Task: estimate the HSE06@PBE result for the (11-20) hexagonal ZnTe surface (P63mc, #186) (6.4 Å film).
Answer: E_vac − E_CBM 3.25 eV
Experimentally, ZnTe (zincblende, F-43m) has an electron affinity of 3.53 eV.

Q: What does SCAN give for the (100) ZrO2 surface (P42/nmc, #137) (10.7 Å film)?
A: The E_vac − E_CBM is 1.96 eV.
Experiment gives ZrO2 (phase not stated) an electron affinity of 2.4 eV.

Q: What does r²SCAN give for an isolated sheet of SnPtTeSSe2 (remark: doubtful)?
A: The E_vac − E_CBM is 4.43 eV.

Task: estimate the GGA-PBE result for the (010) Ge2Sb2Te5 surface (Cm, #8) (6.1 Å film).
Answer: E_vac − E_CBM 3.80 eV

Task: estimate the PBE+D3(BJ) result for an isolated sheet of PbSnO2 (P4/nmm, #129) (1 layer) (remark: doubtful).
Answer: E_vac − E_CBM 1.78 eV

Task: estimate the PBE+D4 result for a sheet of In3GaSe3S (Cm) (1 layer) (remark: doubtful).
Answer: E_vac − E_CBM 4.22 eV

Q: What does HSE06@PBE give for the (100) GeSiN2O surface (P21, #4) (9.7 Å film)?
A: The E_vac − E_CBM is 3.48 eV.

Task: estimate the LDA result for an isolated sheet of PtSSe (P21/m, #11) (1 layer).
Answer: E_vac − E_CBM 4.67 eV

Task: estimate the GGA-PBE result for the (001) surface of SrZrO3 (Pnma) (5.8 Å film).
Answer: E_vac − E_CBM 1.99 eV

Task: estimate the PW91 result for the (10-10) Tl2As2TiS6 surface (P-3, #147) (17.2 Å film).
Answer: E_vac − E_CBM 4.30 eV

Q: What does PBE+D3(BJ) give for an isolated sheet of PtS2 (P-3m1, #164) (2 layers)?
A: The E_vac − E_CBM is 4.71 eV.

Q: What does PBE+D3 give for the (110) SnSiGe2 surface (I-42d, #122) (10.3 Å film, hydrogen-capped)?
A: The E_vac − E_CBM is 3.57 eV.

Task: estimate the GGA-PBE result for the (010) Al2PSb surface (Cm, #8) (4.1 Å film).
Answer: E_vac − E_CBM 3.71 eV

Q: What does PBE+D3 give for the (111) face of ceria (CeO2) (6.2 Å film)?
A: The E_vac − E_CBM is 4.30 eV.
When CeO2 (Fm-3m) is measured, the electron affinity is 4 eV (from conduction band minimum versus vacuum).

Q: What does GGA-PBE give for the (001) face of stishovite (SiO2) (P42/mnm, #136) (12.1 Å film)?
A: The E_vac − E_CBM is 4.26 eV.
When SiO2 (phase not stated) is measured, the electron affinity is 0.9 eV.

Task: estimate the LDA result for the (010) BaSnS2 surface (P21/c, #14) (5.9 Å film).
Answer: E_vac − E_CBM 2.18 eV